{"compound": "one Mo atom on suspended single-layer 1T-HfSe2 with a closest-spaced pair of V_Se, one per face", "system": "where it lands, in a periodic sheet of 46 atoms", "method": "HSE06+rVV10 on r2SCAN+rVV10 geometries", "E_HOMO − E_vac (atom side) [eV]": -4.99, "lowest unoccupied molecular orbital (LUMO) energy with respect to the vacuum on the atom's side of the sheet [eV]": -4.50}
{"compound": "a-TiO2 with 4.1 OH groups per nm² after chemisorption of Ru(DMBD)(CO)3 as Ru(DMBD)(CO)2* with loss of CO", "system": "reaction Ru(dmbd)(CO)2* + H2 → Ru(dmbd)(CO)(H2)* + CO, 1.46 nm² cell, gas at 10 Pa", "method": "transition-state theory on rev-vdW-DF2//r2SCAN+rVV10", "remark": "not checked against measurements; one patch of a glass that a learned potential made; the ligand could probably leave far faster unaided; with estimated vibrations", "log10 of the net turnover frequency in s⁻¹ at 150 °C, neglecting competing reactions": -14.6, "log10 of the net turnover frequency in s⁻¹ at 250 °C, neglecting competing reactions": -10.7, "log10 of the net turnover frequency in s⁻¹ at 350 °C, neglecting competing reactions": -8.1, "log10 of the net turnover frequency in s⁻¹ at 450 °C, neglecting competing reactions": -6.2}
{"compound": "CaNi2Si2 (calcium nickel silicide)", "space_group": "I4/mmm, No. 139", "system": "r2SCAN structure", "method": "r²SCAN", "ballistic-limit conductance per cross-sectional area, current crossing the (001) plane [×10¹⁵ S/m²]": 0.643, "ballistic-limit conductance per cross-sectional area, current crossing the (100) plane [×10¹⁵ S/m²]": 0.832, "ballistic-limit conductance per cross-sectional area, current crossing the (110) plane [×10¹⁵ S/m²]": 0.797, "ballistic-limit conductance per cross-sectional area, current crossing the (101) plane [×10¹⁵ S/m²]": 0.829, "ballistic-limit conductance per cross-sectional area, current crossing the (111) plane [×10¹⁵ S/m²]": 0.809}
{"compound": "zinc-blende-type Al0.83Sc0.17N alloyed with Gd at a cation fraction of 16.7%", "system": "stress-free, one quasi-random Al32Sc8Gd8N48 cell", "method": "HSE06 on r2SCAN+rVV10 geometries", "remark": "not checked against measurements", "energy above the wurtzite phase [meV per formula unit]": 102.8}
{"compound": "Pd grain boundary diffusion along the Σ9 (221)[1-10] symmetric tilt boundary in fcc Au", "method": "GGA-PBEsol", "remark": "the same calculation in r2SCAN missed its lab check; may depend on the cell's width", "activation energy in the easiest direction minus the bulk value [eV]": -0.45, "segregation-corrected activation energy difference, Q_gb + E_seg − Q_bulk (easiest direction) [eV]": -0.42}
{"compound": "aqueous half-reaction [Sn(OH)3(H2O)3]⁺ + 2 H⁺ + 2 e⁻ ⇌ [Sn(OH)(H2O)3]⁺ + 2 H2O", "method": "LC-ωPBE-D3(BJ)/SMD//B3LYP-D4 with no outer waters", "remark": "the same calculation in ωB97M-V/SMD missed its lab check; the method's mean absolute error on like measurements is 0.44 V", "standard electrode potential relative to the standard hydrogen electrode (SHE) [V]": 0.29}
{"compound": "single copper adatom on a pseudomorphic cobalt monolayer on copper (111)", "method": "RPBE", "remark": "the same calculation in r2SCAN+rVV10 missed its lab check on metal adatoms; the added element's arrangement is assumed", "adatom binding energy relative to the free atom (negative = bound) [eV]": -2.779}
{"compound": "H interstitial in amorphous In-Ga-O (In:Ga = 1:5)", "system": "mean over samples", "method": "HSE", "remark": "a learned potential made the glass; not checked against measurements; the RPA puts such levels lower in energy", "depth of the (+1/-1) level below the conduction band edge with each charge state at its most stable site and only the hydride counted at -1 [eV]": -0.52, "E_CBM − ε(+1/-1), each charge state in its own ground-state site [eV]": -0.34}